First-principles data

Compound  System  Theory  Result
second transition state of Si-O bond breaking during aqueous etching of SiO<sub>2</sub> with H<sub>3</sub>PO<sub>4</sub> (modeled by the Si(OSiH<sub>3</sub>)(OH)F-OSiH<sub>3</sub> cluster)  3 further explicit waters, etchant at 1 mol/L, associative path; at this point: H transfer  B3LYP-D4/C-PCM  length of the Si–O bond to the leaving group 1.811 Å; modulus of the imaginary frequency ω<sub>i</sub> 466 1/cm
second intermediate along the reaction coordinate for Si–O cleavage by HF<sub>2</sub>⁻ in water (SiO<sub>2</sub> modeled as a SiF<sub>3</sub>-OSi(OH)F<sub>2</sub> cluster)  3 further explicit waters, etchant at 1 mol/L, associative path; at this point: adduct  B3LYP-D4/C-PCM  length of the Si–O bond to the leaving group 1.756 Å
the gas-phase protolysis SiH(CH3)3 + CH3OH → SiH(CH3)2(OCH3) + CH4  -  ωB97X-D3(BJ)  interatomic distance R(Si-O) of the newly created bond in the first product 1.65 Å; MBO(Si–O) for the new bond in the first product 1.12; Hirshfeld charge q(Si) in the first product 0.41 e; H-C distance (new bond, second product) 1.10 Å; Mayer's bond order for the new hydrogen-carbon bond in the second-listed product 1.00
first intermediate in the aqueous cleavage of the Si-O bond of Si(OH)3-OSi(OH)3 (a cluster model of SiO2) by acid hydrolysis with H3O⁺  4 further explicit waters, etchant at 1 mol/L, associative path; at this point: adduct  B3LYP-D4/C-PCM  length of the Si–O bond to the leaving group 1.636 Å
second intermediate in the aqueous cleavage of the Si-O bond of Si(OH)2F-OSi(OH)3 (a cluster model of SiO2) by HF with H3PO4  3 further explicit waters, etchant at 1 mol/L, its parts already together, associative path; at this point: adduct  B3LYP-D4/C-PCM  length of the Si–O bond to the leaving group 1.863 Å
second transition state in the aqueous cleavage of the Si-O bond of Si(OH)3-OAl(OH)2(H2O) (a cluster model of a silicate of Al) by water (helped by H3PO4)  3 further explicit waters, etchant at 1 mol/L, associative path; at this point: H transfer  B3LYP-D4/C-PCM  length of the Si–O bond to the leaving group 1.733 Å; modulus of the imaginary frequency ω<sub>i</sub> 700 1/cm
third transition state in the aqueous cleavage of the Si-O bond of Si(OH)3-OTi(OH)3 (a cluster model of a silicate of Ti) by water (helped by H3PO4)  3 further explicit waters, etchant at 1 mol/L, associative path; at this point: Si-O breaks and H transfer  B3LYP-D4/C-PCM  length of the Si–O bond to the leaving group 1.926 Å; modulus of the imaginary frequency ω<sub>i</sub> 593 1/cm
second intermediate in the aqueous cleavage of the Si-O bond of Si(OH)3-OH by acetic acid  3 further explicit waters, etchant at 1 mol/L, associative path; at this point: adduct  B3LYP-D4/C-PCM  length of the Si–O bond to the leaving group 1.844 Å